1. Hf3ZrSi2 (space group Fmm2): SCAN (remark: doubtful: it includes the strain energy of another functional's geometry) enthalpy of mixing ΔH$_{mix}$ from the I4/mcm end members Hf$_2$Si and Zr$_2$Si 3.274 meV/atom